Simulation summary

According to DFT (r2SCAN), an ordered alloy with S substituting for 1 of 16 Cu atoms in Cu (copper) in Fm-3m, No. 225 (charge-neutral Cu15S supercell (Im-3m) under uniaxial tensile stress along [110]) has a volume change (at 10% tensile strain) of 1.4 %.